Computed values

Nᵢ in IGZO (InGaZnO₄) [P2/m, No. 10] (with its cations ordered, net spin 1 μB at charge +2 and 2 μB at charge +1, in a metastable form at charge +2) was studied in HSE06 hybrid DFT (remark: one charge is never the lowest (negative U)), where its E(+2/+1) - E_VBM equals 0.73 eV and its E_CBM - E(+2/+1) equals 2.29 eV.
Within HSE06 hybrid DFT, F_O in monoclinic hafnia (in its lowest form at each charge) (remark: not checked against measurements) is found to have an E(0/−1) - E_VBM of 5.62 eV, a pressure coefficient of ε(0/-1) − EV of 12 meV/GPa and a ∂(E_CBM − ε(0/-1))/∂P of -12 meV/GPa.
Feᵢ in monoclinic zirconium dioxide [P2₁/c, No. 14] was studied in G0W0 from r2SCAN + r2SCAN relaxation energies (remark: a lower state may be missing; less sure for a partly filled d or f shell; a charge may not be stable; the host's gap may be too narrow; not converged with the cell's size; not checked against measurements), where its E(−1/−2) - E_VBM equals 5.11 eV.
Within DD-RSH-CAM, K_Si in 4H-silicon carbide (on the 2a site with 4 C neighbours at a mean 1.88 Å) is found to have an E(−2/−3) - E_VBM of 2.62 eV and an E_CBM - E(−2/−3) of 0.72 eV.
Within DD-r2SCAN, N on O's site next to interstitial Cu in alpha-Al2O3 [R-3c] (in its lowest form at each charge) (remark: not checked against measurements) is found to have an E(+1/0) - E_VBM of 5.17 eV, a pressure coefficient of ε(+1/0) − EV of 3 meV/GPa and a ∂(E_CBM − ε(+1/0))/∂P of 48 meV/GPa.
Within DD-RSH-CAM, Wᵢ in aluminum antimonide (AlSb) (remark: a lower state may be missing; spin-orbit coupling matters here, and is left out; a less sure level; less sure for a partly filled d or f shell; this method missed its lab check) is found to have an E(+1/0) - E_VBM of 0.62 eV and an E_CBM - E(+1/0) of 1.17 eV.
Within dielectric-dependent range-separated hybrid r2SCAN, Se-substitutional C in freestanding ML InSe (remark: the defect holds the carrier little better than the perfect sheet does; a lower state was found; a charge is only barely stable; such values missed their lab check) is found to have an E(+2/+1) - E_VBM of 0.30 eV, an E_CBM - E(+2/+1) of 2.87 eV and a vacuum-aligned ε(+2/+1) of -6.64 eV.
P on N's site in beta-Si3N4 [P63/m] (on the N site with 3 Si neighbours at a mean 1.73 Å, net spin 0 μB at charge +2 and 1 μB at charge +1) was studied in HISS (remark: one charge is never the lowest (negative U); this method missed its lab check), where its E(+2/+1) - E_VBM equals 2.10 eV and its E_CBM - E(+2/+1) equals 4.52 eV.